NH3 adsorbed on Mo(110) precovered with 7.1 NH per nm², 1.12 nm² cell | rev-vdW-DF2 (remark: the layer rearranges into a lower form than its reference; the search may have missed a lower arrangement of the layer) | net Bader charge on the adsorbate: 0.01 e | work function change on adsorption: -0.48 eV | highest harmonic wavenumber of the adsorbate: 3406 cm-1
Ta(NH2)I5 adsorbed on N-terminated ε-TaN(10-11) | rev-vdW-DF2 (remark: some starts fell apart, so it may be short-lived) | net Bader charge on the adsorbate: -1.06 e | work function change on adsorption (one adsorbate per 1.12 nm²): 0.08 eV | highest harmonic wavenumber of the adsorbate: 3445 cm-1